DFT results

β-Al1.5Ga0.5O3/β-Ga2O3 heterojunction on a (010) β-Al0.75Ga1.25O3 substrate / a dielectric-dependent hybrid with spin–orbit coupling / conduction band offset (β-Ga2O3 relative to β-Al1.5Ga0.5O3): -1.519 eV / computed E_g(β-Al1.5Ga0.5O3): 6.861 eV / computed E_g(β-Ga2O3): 5.204 eV
Ta(110) on Si3N4(10−10) (β-silicon nitride structure) / r2SCAN+rVV10 with HSE06 band edges / Φ_Bn: 2.81 eV
Mn2Au(001)/WSe2(0001) / r2SCAN+rVV10 / shortest interatomic distance across the interface: 2.67 Å / interface dipole barrier: 0.41 eV
In(101)/Ti-terminated Ti5Si3(10−11) interface / r2SCAN+rVV10 / work of interfacial separation per unit area: 2.36 J/m² / W_adh (upper limit 2 × metal surface energy): 1.03 J/m² / Young's contact angle: 0 deg / equilibrium interfacial distance d_0: 1.72 Å
Pt2B(0001)/PbS(100) / r2SCAN+rVV10 (remark: this method failed a lab check: work of separation) / interface separation energy: 1.59 J/m²
Ru(0001)/Ti-terminated Ti5Si3(0001) interface / r2SCAN+rVV10 (remark: this method failed its lab check) / work of interfacial separation per unit area: 4.78 J/m² / W_adh (upper limit 2 × metal surface energy): 4.78 J/m² / Young's contact angle: 62 deg
La2Zr2O7(110)/CrSi2(10-10) / r2SCAN+rVV10 / shortest interatomic distance across the interface: 1.71 Å
PtCoO2(01-12)/TiO2(100) (P4_2/mnm) contact / r2SCAN+rVV10 with HSE06 band edges (remark: this method failed a lab check: a barrier's change between two metals on one substrate) / Φ_Bn: 0.50 eV / Φ_Bp: 2.88 eV